First-principles data

rVV10 run on O (space group C2/c) finished: shortest interatomic distance involving O = 1.227 angstrom